Calculated properties

[TASK] Si dangling bond (backed by three O) with added S near the interface of SiO2 on Si0.75Ge0.25(001) strained to Si, 3.6 Å into the amorphous SiO2 from interface 2 (remark: one site in one model; one charge is only metastable; a lower structure may be missing; the same calculation in HSE06 missed its lab check): Fermi level position above the Si0.75Ge0.25 VBM where the stable charge state changes between 0 and -1 = -0.51 eV
[DFT-HSE06] V_Ge near the interface of HfO2/SiO2 on Si0.75Ge0.25(001) strained to Si, 3.1 Å into the Si0.75Ge0.25 from interface 4, the lower (001) face of Si0.75Ge0.25 against SiO2, at a site bonded to 2 Ge + 2 Si (remark: one site in one model; not converged with the cell's size; this method missed its lab check): Fermi level position above the Si0.75Ge0.25 VBM where the stable charge state changes between +1 and 0 = 0.03 eV, trap depth below the Si0.75Ge0.25 conduction band edge, +1/0 transition = 0.88 eV, thermodynamic transition level ε(+1/0) relative to the valence band maximum of amorphous HfO2 = 3.52 eV, (+1/0) charge transition level below the CBM of amorphous HfO2 = 2.03 eV, thermodynamic transition level ε(+1/0) relative to the valence band maximum of amorphous SiO2 = 4.09 eV, (+1/0) charge transition level below the CBM of amorphous SiO2 = 3.38 eV
[HISS] Si vacancy with added 3 H near the interface of pseudomorphic Si0.75Ge0.25 on Si(001), 3.4 Å into the Si0.75Ge0.25 from interface 1 (remark: one site in one model; the same calculation in HSE06 missed its lab check): Fermi level position above the Si0.75Ge0.25 VBM where the stable charge state changes between +1 and 0 = 0.11 eV, Fermi level position above the Si0.75Ge0.25 VBM where the stable charge state changes between 0 and -1 = 0.95 eV